DFT (r2SCAN) predicts that Y3Au2Al9 (Immm) has an Im ε_inter at ħω = 0.5 eV of 47, an Im ε_inter at ħω = 0.75 eV of 41, an Im ε_inter at ħω = 1 eV of 39, an Im ε_inter at ħω = 1.25 eV of 35, an Im ε_inter at ħω = 1.5 eV of 33 and an Im ε_inter at ħω = 2 eV of 31.